DFT results

At the rev-vdW-DF2 level, CH3C(C)CHCCH3(ads) → CH3C(C)CHCCH2(ads) + H(ads) on the Ru(0001) surface (remark: this method missed its lab check) shows a transition-state energy relative to the adsorbed reactant of 0.35 eV.
According to RPBE//rev-vdW-DF2, the reaction AlH* → Al* + H* on Rh(111) (remark: an earlier saddle may be higher) has a transition-state energy relative to the adsorbed reactant of 0.25 eV.
According to rev-vdW-DF2, the decomposition of the HI adsorbate to H and I adatoms on molybdenum (110) (remark: this method missed its lab check; the saddle is mainly another motion than the bond's breaking) has a transition-state energy relative to the adsorbed reactant of 0.02 eV and a transition-state energy relative to the gas-phase reactant of -0.89 eV.
According to RPBE//rev-vdW-DF2, CCHCHCHCHC(ads) → CCHCHCHCC(ads) + H(ads) on the Ir(111) surface has a transition-state energy relative to the adsorbed reactant of 1.29 eV.
According to optB88-vdW//rev-vdW-DF2, the reaction CH3C(CH)CH2* → CH3C(CH)CH* + H* on Al/Ir-terminated IrAl(110) (remark: the same calculation in rev-vdW-DF2 missed its lab check) has a transition-state energy relative to the adsorbed reactant of 0.52 eV.
At the rev-vdW-DF2 level, the surface reaction Al(CH3)F_ads → AlF_ads + CH3_ads at the Al/Rh-terminated (110) surface of RhAl (remark: this method missed its lab check) shows a transition-state energy relative to the adsorbed reactant of 0.72 eV.
According to optB88-vdW//rev-vdW-DF2, the splitting of surface-bound HCl into surface-bound Cl and H atoms on (10-11)-oriented, Si-terminated hexagonal MoSi2 (remark: the same calculation in rev-vdW-DF2 missed its lab check) has a transition-state energy relative to the adsorbed reactant of 0.25 eV and a transition-state energy relative to the gas-phase reactant of -0.04 eV.
At the rev-vdW-DF2 level, the reaction cyclo[CH2CH2CH2CH2CH2CH]* → cyclo[CH2CH2CH2CH2CHCH]* + H* on Al-terminated γ-TiAl(110) (remark: this method missed its lab check) shows a transition-state energy relative to the adsorbed reactant of 1.04 eV.
At the r2SCAN+rVV10//rev-vdW-DF2 level, the reaction SiHF2* → SiF2* + H* on W(110) (remark: the same calculation in rev-vdW-DF2 missed its lab check) shows a transition-state energy relative to the adsorbed reactant of 0.08 eV.
At the optB88-vdW//rev-vdW-DF2 level, the reaction Ni(CH2CHCH)* → Ni* + CH2CHCH* on Al/Ni-terminated NiAl(110) precovered with 6.4 Al(CH3) per nm² (supercell area of 0.94 nm²) (remark: the same calculation in rev-vdW-DF2 missed its lab check on clean surfaces' barriers; the layer rearranges into a higher form than its reference, and a lower one may exist; an adsorbed state may be short-lived; the barrier may be far too high, as the path may not begin at the reactant's lowest pose; the saddle has no imaginary mode on a rigid slab; the barrier may be too low, as DFT didn't follow the whole path) shows a transition-state energy relative to the adsorbed reactant of 1.07 eV and an ETS − E(separately adsorbed products) of 1.31 eV.
According to rev-vdW-DF2, the reaction Cu(iPr-amd)* → Cu(CH3CH(CH2)NC(CH3)NCH(CH3)CH3)* + H* on Al-terminated θ-CuAl2(001) precovered with 21.9 Cu per nm² (1.83 nm² cell, iPr-amd: N,N'-diisopropylacetamidinate) (remark: this method missed its lab check on clean surfaces' barriers; the surface itself rearranges; the layer rearranges into a lower form than its reference; counts from the reactant's rearranged layer; the top may be too high, as its layer is in a higher form than the reactant's; the layer is metastable) has a transition-state energy relative to the adsorbed reactant of 1.27 eV.
According to optB88-vdW//rev-vdW-DF2, Cl transfer from adsorbed SiCl2N(CH3)2 to the Si/Ti-terminated C54-TiSi2(131) surface (unit cell with a < b < c) to give SiClN(CH3)2* and Cl* (remark: the same calculation in rev-vdW-DF2 missed its lab check; a reactant or product has no intact minimum) has a transition-state energy relative to the adsorbed reactant of 0.01 eV.